Simulation summary

When N5V4Zr (space group R-3m, #166) is calculated with MACE-MPA-0 (machine-learned potential) (remark: without LO-TO splitting), the highest zone-center phonon is 464 cm⁻¹.
We ran GFN1-xTB (tight binding) on Co2NiSi6 (space group I4/mmm, #139) (remark: without LO-TO splitting) and found that its highest zone-center phonon is 373 cm⁻¹.